Computed values

the reaction CO* → C* + O* on Rh(211) precovered with 9.4 CO per nm², 1.07 nm² cell | rev-vdW-DF2 (remark: the barrier may be too high, as the path starts above the reactants' lowest state) | d_TS(C-O), breaking bond: 1.91 Å | magnitude of the imaginary vibrational wavenumber at the saddle point, slab kept rigid: 487 cm⁻¹ | net Bader charge on the adsorbate in the activated complex: -0.98 e | zero-point energy correction to the forward activation energy: -0.06 eV
reaction CO* → C* + O* on Si-terminated tetragonal WSi2(112) precovered with 14.5 Si per nm², surface cell area 1.24 nm² | rev-vdW-DF2 (remark: the surface itself rearranges; the search may have missed a lower arrangement of the layer) | d_TS(C-O), breaking bond: 1.64 Å | magnitude of the imaginary vibrational wavenumber at the saddle point, slab kept rigid: 88 cm⁻¹ | net Bader charge on the adsorbate in the activated complex: -2.84 e | zero-point energy correction to the forward activation energy: -0.03 eV